Crystal, Symmetry, Case, Theory, Remark, Result
SiO2/relaxed Si0.75Ge0.25(001), -, "Ge dangling bond (backed by three Si) (charge 0; spin moment 1 μB; 0.6 Å into the Si0.75Ge0.25 from the interface; nearest its centre are Ge at 0.0 Å, Si at 2.3 Å and Si at 2.4 Å) in a stack", PBEsol on HSE06 geometries, atoms' shifts narrowly missed their lab check; one small model of the interface; the alloy is an ordered stand-in, "defect-induced initial-state Ge 2p core-level shift for one atom 0.0 Å from the defect center 0.03 eV; defect-induced initial-state Si 2p core-level shift for one atom 2.3 Å from the defect center 0.01 eV; mean defect-induced chemical shift of the silicon 2p binding energy (initial state, 2 atoms at 2.4 Å from the defect centre) -0.01 eV; defect-induced initial-state O 1s core-level shift for one atom 3.0 Å from the defect center 0.04 eV; mean defect-induced chemical shift of the oxygen 1s binding energy (initial state, 2 atoms at 3.3 Å from the defect centre) 0.01 eV; defect-induced initial-state O 1s core-level shift for one atom 3.6 Å from the defect center 0.00 eV"
MgO, Fm-3m, "Na on Mg's site next to Na on Mg's site, charge -1, spin 1/2, about C2v symmetry, nucleus: Mg with 6 O at 2.07 to 2.19 Å, 4.49 Å from the atom with the most spin, mean of 2 alike", HSE06, "HSE06, which gave the structure, may spread the hole too far; the isotropic part lacks core polarization", isotropic part of the ²⁵Mg hyperfine tensor 1.01 MHz; ²⁵Mg axial hyperfine parameter b (A∥ = a + 2b) -0.20 MHz
fluorine-on-oxygen substitutional defect in amorphous indium-gallium-zinc oxide (In:Ga:Zn molar ratio of 2:1:3), -, -, HISS, "a learned potential made the glass; not checked against measurements; some of the neutral vacancies are shallow in r2SCAN, and may ionise in a larger cell", "standard deviation over sites of the Fermi level, counted upwards from the conduction band minimum, at which the ion takes two electrons and parts into a neutral O vacancy and a distant ion (charge +1) 0.31 eV"
W(CO)6 on Si(110) terminated by one H atom per surface Si atom, -, "coverage 0.80 per nm², intact", HSE06-D3//r2SCAN+rVV10, not checked against measurements, adsorption energy (negative if bound) -0.44 eV
TaSi2, P6_222, "isolated [2-1-10] wire in vacuum, 1.07 nm in diameter,, 30 atoms per repeat, as Ta10Si20, 300 K, current along the wire", PBEsol + non-self-consistent spin-orbit coupling on rescaled r2SCAN geometries, not checked against measurements; partly reconstructed from the ideal cut; functionals differ widely on its moments, ballistic-limit conductance (chemical potential shift Δμ = -0.2 eV) 3.17 G₀; ballistic-limit conductance (chemical potential shift Δμ = -0.1 eV) 2.64 G₀; ballistic-limit conductance (chemical potential shift Δμ = +0.1 eV) 2.11 G₀; ballistic-limit conductance (chemical potential shift Δμ = +0.2 eV) 2.34 G₀
CH3 adsorbed on Ru(10-15) precovered with 1.2 dmbd per nm², -, "1.69 nm² cell, dmbd: 2,3-dimethylbutadiene", rev-vdW-DF2, -, Bader net charge Q_ads -0.30 e; Δφ on adsorption -0.05 eV; largest harmonic frequency of the adsorbed species 3001 cm^-1
a-LaAlO3, -, "reaction Al-O + H2O → Al-OH + H-O of one molecule with one Al-O bond, at one 1.71 Å bond picked for a low transition state, with the attacked Al bonded to 4 O, and the leaving O to 1 Al and 2 La at angles of 128° and 130° to the bond, at the transition state", r2SCAN+rVV10, a learned potential made the glass; other bonds change too; the attacked bond doesn't fully break, Bader atomic charge Q of the attacked aluminum centre 2.48 e; QTAIM charge of the leaving O atom -1.53 e; q_Bader(O of the molecule) -1.42 e; Bader charge on the transferred H atom 0.65 e
"(2×1)-reconstructed diamond(100) surface, each dimer carbon bonded to a single H", -, "etch step (*C)2(*CH)CH + HF(g) → (*C)2CHF + *CH2 (HF breaking the C-C dimer bond), 1.01 nm² cell", r2SCAN+rVV10, "its k-points omit Γ, so the gap may be too wide", "energy of the highest occupied state of the initial slab, referenced to vacuum -4.66 eV; LUMO level of the slab before the etch step (E_vac = 0) -0.31 eV"